We ran r2SCAN+rVV10 on tin disulfide (SnS2) in P-3m1, trigonal (1T, (0001)[1-100] shear, other stresses relaxed) (remark: the indices depend on the axes' setting, which may be turned 180° about c from the usual one) and found that its length of the most stretched Sn–S bond at 8% shear strain is 2.579 Å, its length of the most stretched Sn–S bond at 8.6% shear strain is 2.579 Å, its length of the most stretched Sn–S bond at 9.2% shear strain is 2.578 Å, its length of the most stretched Sn–S bond at 10.5% shear strain is 2.579 Å and its length of the most stretched Sn–S bond at 14% shear strain is 2.577 Å.